C12H12O7 in P-1 by r²SCAN+rVV10 => C 2p orbital occupancy per atom 2.5, C 2p-band center vs. VBM (occupied states) -5.38 eV, H 1s orbital occupancy per atom 0.6, H 1s-band center vs. VBM (occupied states) -5.76 eV, O 2p orbital occupancy per atom 4.5, O 2p-band center vs. VBM (occupied states) -4.57 eV
Cd3Na2O4 in C2/m by r²SCAN => E_f -1.29 eV/atom